Within PET-MAD, the (0001) surface of YCu8 in R-3m is found to have an adsorption energy of intact H2 from a machine-learned potential, with geometries optimized by the same potential of -0.06 eV.
the ZnMn3Sc8O16(001) surface in P-4m2 was studied in PET-MAD, where its adsorption energy of intact H2 from a machine-learned potential, with geometries optimized by the same potential equals -0.07 eV.
the CoNi2Bi2S2(101) surface in I2_12_12_1 was studied in PET-MAD, where its adsorption energy of intact H2 from a machine-learned potential, with geometries optimized by the same potential equals -0.42 eV.
Within PET-MAD, the (010) surface of KTi2O4 in Pmmn is found to have an adsorption energy of intact H2 from a machine-learned potential, with geometries optimized by the same potential of -0.13 eV.
Within PET-MAD, the Nb24As17S10(001) surface in Cm is found to have an adsorption energy of intact H2 from a machine-learned potential, with geometries optimized by the same potential of -0.70 eV.
the Ti2CSb(0001) surface in R-3m was studied in PET-MAD, where its adsorption energy of intact H2 from a machine-learned potential, with geometries optimized by the same potential equals -0.32 eV.
Within PET-MAD, the IrN6F(100) surface in Pnma is found to have an adsorption energy of intact H2 from a machine-learned potential, with geometries optimized by the same potential of -0.07 eV.